First-principles data

Crystal; Symmetry; System; Functional; Remark; Result
monoclinic Pd2PtCo3; C2/m; (100)-oriented surface, 16.4 Å thick film; r²SCAN+rVV10; -; "density of states within about 0.2 eV of the Fermi energy 0.889 states/eV per atom; spin polarization near the Fermi level -70.26 %; maximum local spin moment 2.200 μ_B"
monoclinic Rb3As2; C2/c; (110)-oriented surface, 6.3 Å thick film; DFT-r2SCAN; -; work function Φ 1.82 eV
orthorhombic ordered Sn0.5Ge0.5S0.5Se0.5; Pmmn; (100)-oriented surface, 8.0 Å thick film; DFT-r2SCAN; doubtful: it includes the strain energy of another functional's geometry; specific surface energy 0.05 J m⁻²
tetragonal InHg2AgTe4; I-42m; substitutional Cd impurity at the Hg site, substitution level 1/8; mBEEF; doubtful: it includes the strain energy of another functional's geometry; substitution energy E_sub -0.57 eV